Computed values

aniline adsorbed on Mo(110), with half a layer of O in threefold hollows (2×1), adsorbed without dissociation, 0.89/nm² / r²SCAN+rVV10 / shortest N_ads–Mo_surf bond distance 2.40 Å / largest change in C–N bond distance upon adsorption 0.047 Å / largest change in N–H bond distance upon adsorption 0.011 Å